DFT results

Formula & Space group & Method & Remark & Result \\
\hline
orthorhombic SnAl$_{3}$Ca$_{4}$ & Pmm2 & r2SCAN meta-GGA & metallic, and in good metals electrons carry most of the heat & Pugh's ductility index (B/G) 1.51; v$_{l}$ 5.31 km/s; transverse acoustic velocity 3.15 km/s; average acoustic velocity 3.49 km/s; Θ$_{D}$ 338 K; theoretical minimum κ$_{L}$ 0.68 W/(m K) \\
monoclinic YB$_{12}$H$_{12}$ & C2/c & HSE06 hybrid DFT & - & calculated band gap 1.6 eV \\
monoclinic Bi$_{2}$Pd$_{2}$La & P2$_{1}$/m & r2SCAN+rVV10 & - & resistivity × MFP, worst axis 32.9 ×10⁻¹⁶ Ω m² \\
hexagonal Al$_{5}$NiLa$_{3}$ & P$\bar{6}$2m & r2SCAN meta-GGA & - & mean Bader charge on lanthanum atoms 1.19 e; mean Bader charge on nickel atoms -1.35 e; mean Bader charge on aluminum atoms -0.45 e \\
cubic YLiFr$_{2}$Br$_{6}$ & Fm$\bar{3}$m & r2SCAN+rVV10 & - & E_above_hull 0.0 meV/atom; calculated density 5.06 g/cm³; formation energy E$_{f}$ calculated with spin–orbit coupling (SOC) -2.074 eV per atom \\
hexagonal InZnNd & P6$_{3}$/mmc & r2SCAN meta-GGA & - & DOS(E$_{F}$) 0.47 per eV per atom \\
Ti8CoGa2 & Immm & r2SCAN meta-GGA & - & plasma frequency 1.73 eV; Fermi-surface rms average of v$_{F}$ 1.85 ×10⁵ m/s; ρλ 32.6 ×10⁻¹⁶ Ω m²; smallest principal plasma frequency 0.84 eV; ħω_p (max) 2.12 eV; resistivity × MFP along the best axis 22.4 ×10⁻¹⁶ Ω m² \\
hexagonal ordered Sc$_{2}$Ge$_{0.5}$Si$_{0.5}$C & P$\bar{6}$m2 & r2SCAN meta-GGA & - & Sc 3d PDOS at E$_{F}$ (states/eV/Sc atom) 0.15; Ge 4s PDOS at E$_{F}$ (states/eV/Ge atom) 0.023; Ge 4p PDOS at E$_{F}$ (states/eV/Ge atom) 0.31; Si 3p PDOS at E$_{F}$ (states/eV/Si atom) 0.32; C 2p PDOS at E$_{F}$ (states/eV/C atom) 0.013 \\
monoclinic AlBeF$_{5}$ & C2/c & r2SCAN shifted to the HSE06 gap & - & photon energy at which the direct absorption coefficient reaches 1 μm⁻¹ 11.25 eV; calculated blueshift of the absorption onset from the bandgap 0.58 eV; photon energy at which the direct absorption coefficient reaches 10 μm⁻¹ 11.56 eV; direct-transition absorption coefficient α(589 nm) 0.00 per μm; limiting efficiency of a 0.5-micrometre-thick solar cell based on the direct absorption spectrum 0.0 % \\
HgFeBr4 & P-42c & r2SCAN+U+rVV10 & - & calculated band gap 1.7 eV \\
triclinic AuMnAg$_{2}$Cl$_{8}$ & P$\bar{1}$ & HSE06 hybrid DFT & - & size of the largest magnetic moment inside any manganese atomic sphere 3.79 Bohr magnetons \\
tetragonal Ir$_{2}$NiHf & P4/mmm & r2SCAN meta-GGA & - & R at λ = 450 nm 57 %; R at λ = 550 nm 50 %; R at λ = 633 nm 51 %; R at λ = 650 nm 53 % \\
tetragonal Sn$_{4}$Zn$_{3}$CuSr$_{2}$ & P$\bar{4}$m2 & r2SCAN meta-GGA & - & calculated density 6.35 g/cm³ \\
hexagonal In$_{3}$Pt$_{2}$NiY$_{3}$ & P$\bar{6}$2m & r2SCAN meta-GGA & - & average Bader volume of Y 15.2 Å^3; average Bader volume of Ni 17.7 Å^3; average Bader volume of Pt 28.7 Å^3; average Bader volume of In 22.8 Å^3 \\
monoclinic AgPd$_{6}$Ba$_{2}$Ge & C2/m & r2SCAN meta-GGA & - & Im ε$_{inter}$ at ħω = 3 eV 11; Im ε$_{inter}$ at ħω = 5 eV 4.2 \\
Hf4V2In5 & P2/m & r2SCAN meta-GGA & - & max. atomic-sphere spin moment m$_{s}$ 1.71 Bohr magnetons \\